{"compound": "FeB-type HfB (102)", "method": "r2SCAN meta-GGA", "remark": "on the B side of (102), next to Hf", "E_FS(CH4 dissociation, adjacent fragments, r²SCAN) [eV]": -1.67}